The etch step (*N)2(*NH)SiH + HF(g) + NH3(g) → (*N)2(*NH)SiF + H2(g) + NH3(g) (HF replacing H, with NH3 as the proton's relay) on β-phase Si3N4(0001) with 6.0 Si-H and 6.0 NH per square nanometre (supercell cross-section 1.50 nm²) was studied in r2SCAN+rVV10 (remark: the saddle covers only part of the step; charges from the smooth valence density), where its Bader charge QB (reacting Si, TS) equals 3.11 e, its Bader charge QB (reacting F, TS) equals -0.87 e and its Bader charge QB (reacting N, TS) equals -1.24 e.
The etch step (*O)3SiCl + HF(g) → (*O)2SiClF + *OH (HF breaking the Si-O back bond) on α-cristobalite SiO2(101) with 4.9 Cl per nm² (1.63 nm² cell) was studied in r2SCAN+rVV10 (remark: charges from the smooth valence density), where its Bader charge QB (reacting Si, TS) equals 3.19 e, its Bader charge QB (reacting O, TS) equals -1.55 e, its Bader charge QB (reacting F, TS) equals -0.80 e and its Bader charge QB (reacting H, TS) equals 0.69 e.